{"formula": "La2RuFeSi4", "sg": "Amm2", "case": "(010) surface, 8.4 Å film", "xc": "GGA-PBEsol", "E_surf [J/m2]": 1.80}
{"formula": "BeZn5S3Se3", "sg": "Cm", "case": "As substituting for S (site 2 of 3), 1 in 9", "xc": "r²SCAN", "net spin magnetic moment per cell [Bohr magnetons]": 1, "largest atomic spin magnetic moment [Bohr magnetons]": 0.228}
{"formula": "cubic TiTaWAl", "sg": "F-43m, No. 216", "xc": "r²SCAN", "average v_F [10⁵ m/s]": 1.828}
{"formula": "monoclinic PbCd3S4", "sg": "Cm, No. 8", "case": "Se_S defect (next to 3 Cd), sublattice concentration 1/16", "xc": "r²SCAN", "substitutional energy [eV]": 0.21}
{"formula": "TlSnCl3", "sg": "R-3", "case": "In substituting for Sn, 1 in 6", "xc": "r2SCAN+rVV10", "computed maximum gap around the Fermi energy [eV]": 1.488, "computed energy separation between the highest filled and lowest empty states [eV]": 0.647}
{"formula": "Ca2LaAu2", "case": "(101) film, about 8 Å thick (on the ordered crystal's own axes), with Sr for the outermost Ca", "xc": "GGA-PBEsol", "mean nearest-neighbor separation [angstrom]": 2.937, "vertical distance between the top and bottom atoms [angstrom]": 7.149, "minimum distance d_min from a substitution site to any atom in the rest of the slab [angstrom]": 3.174}
{"formula": "orthorhombic Ni5Si2(010) surface", "sg": "Cccm, No. 66", "case": "t_film = 11.0 Å", "xc": "HSE06", "remark": "doubtful: it includes the strain energy of another functional's geometry", "E_surf [J/m2]": 2.12}
{"formula": "tetragonal CrPt6Sb", "sg": "P4/mmm, No. 123", "case": "Va_Cr^0 defect, simulation box of 32 atoms", "xc": "HSE06", "density of states N(E) averaged over approximately E_F ± 0.4 eV [states/eV per atom]": 0.431, "spin polarization near E_F [%]": 9.75, "net spin magnetic moment per cell [Bohr magnetons]": 15.48, "largest atomic spin magnetic moment [Bohr magnetons]": 3.487}
{"formula": "monoclinic GaAl3P2Sb2", "sg": "Cm, No. 8", "case": "Sn_Sb defect (site 2 of 2), sublattice concentration 1/12", "xc": "LDA", "remark": "doubtful: it includes the strain energy of another functional's geometry", "substitutional energy [eV]": 0.92}
{"formula": "tetragonal ScRhPtIn", "sg": "I-4m2, No. 119", "xc": "mBEEF", "remark": "doubtful: it includes the strain energy of another functional's geometry", "formation energy [eV per atom]": -0.98}
{"formula": "W3Mo", "sg": "I4/mmm", "case": "neutral W vacancy (site 3 of 3), 32-atom cell", "xc": "r²SCAN", "average outward displacement of the defect's nearest neighbors [angstrom]": -0.026, "maximum change in position of a host atom [angstrom]": 0.039}
{"formula": "monoclinic Sc6HfZrO12", "sg": "Pm, No. 6", "xc": "r²SCAN", "shear sound speed (polycrystalline) [km s⁻¹]": 4.154, "elastic Debye temperature θ_D [K]": 620.4}
{"formula": "rhombohedral InMn2GaO6", "sg": "R3, No. 146", "case": "Pb_Ga defect, sublattice concentration 1/4", "xc": "GGA-PBEsol", "computed energy separation between the highest filled and lowest empty states [eV]": 0.000}
{"formula": "hexagonal V5Si3", "sg": "P6_3/mcm, No. 193", "case": "Cr_V defect (8-fold site), sublattice concentration 1/20", "xc": "GGA-PBEsol", "density of states N(E) averaged over approximately E_F ± 0.4 eV [states/eV per atom]": 0.949}
{"formula": "tetragonal YIr4Ga6", "sg": "I-42m, No. 121", "xc": "r2SCAN+SOC", "remark": "doubtful: it includes the strain energy of another functional's geometry", "formation energy [eV per atom]": -0.56}
{"formula": "monoclinic Ag3InGa2Se6", "sg": "C2/m, No. 12", "xc": "SG4", "formation energy [eV per atom]": -0.30}
{"formula": "MgZnSe2", "sg": "I-42d", "case": "(110) surface, 8.2 Å film", "xc": "HSE06", "E_surf [J/m2]": 0.41}
{"formula": "hexagonal Mn3Ge(0001) surface", "sg": "P6_3/mmc, No. 194", "case": "t_film = 8.2 Å", "xc": "r²SCAN", "remark": "doubtful: it includes the strain energy of another functional's geometry", "E_surf [J/m2]": 1.57}
{"formula": "monoclinic Ga2Ge2O7(010) surface", "sg": "C2/m, No. 12", "case": "t_film = 12.8 Å", "xc": "HSE12", "computed E_g [eV]": 5.05}
{"formula": "InP", "case": "Bi_In defect, sublattice concentration 1/16", "xc": "BLYP", "remark": "doubtful: it includes the strain energy of another functional's geometry", "substitutional energy [eV]": 1.55}
{"formula": "CrMn2C", "sg": "Cmcm", "case": "neutral C vacancy, 24-atom cell", "xc": "revTPSS", "density of states N(E) averaged over approximately E_F ± 0.4 eV [states/eV per atom]": 0.978}
{"formula": "monoclinic Cu2Ni4Pd", "sg": "Cm, No. 8", "xc": "EAM (force field)", "compression modulus [GPa]": 143}
{"formula": "cubic Al(001) surface", "sg": "P4_132, No. 213", "case": "t_film = 5.2 Å", "xc": "LDA", "WF [eV]": 4.39, "experiment": "Al (fcc, Fm-3m): work function 4.41 eV ((001) face)"}
{"formula": "cubic ScAuAgGa", "sg": "F-43m, No. 216", "xc": "GGA-PBEsol", "density of states N(E) averaged over approximately E_F ± 0.2 eV [states/eV per atom]": 0.373, "average v_F [10⁵ m/s]": 6.499, "shear modulus (VRH average) [GPa]": 19.14, "aggregate Young's modulus Y (VRH) [GPa]": 54.44, "elastic constant C11 [GPa]": 121.0, "elastic constant C12 [GPa]": 113.8}